crystal & space group & system & method & remark & result \\
\hline
Li4MnTe4 & I-42m & - & r2SCAN & - & ρ$_{calc}$ 3.842 g/cm3; average nearest-neighbor distance 2.680 angstrom; lattice parameter a 6.751 angstrom; c-axis length 11.25 angstrom; d$_{avg}$ (Li site to first-shell neighbours) 2.861 angstrom \\
tetragonal Co$_{4}$Ga & I4/m & spins ferromagnetic & PBEsol & - & formation energy per atom -0.08 eV atom⁻¹ \\
orthorhombic Pd$_{3}$Hg$_{4}$ & Immm & - & MACE-MPA-0 (machine-learned potential) & - & bulk modulus K 84 GPa \\
orthorhombic Ag$_{2}$HgSiSe$_{4}$ & Pmn2$_{1}$ & - & PET-OMAD-S (machine-learned potential) & without LO-TO splitting & highest-frequency Γ mode without LO–TO splitting 407 cm^-1 \\